Simulation summary

formula	space group	system	theory	remark	residual resistivity ρ_↑ of the spin channel parallel to the initial magnetic moments [μΩ-cm]	spin-down residual resistivity (spin antiparallel to the initial moments) [μΩ-cm]
CoAl	Pm-3m	antisite disorder, long-range order parameter 0.75, where 1 is ordered and 0 random, begun with parallel moments, atoms at rest, averaged over directions	PBEsol + Kubo-Greenwood	not checked against measurements; functionals differ widely on it; from only two cells	160	640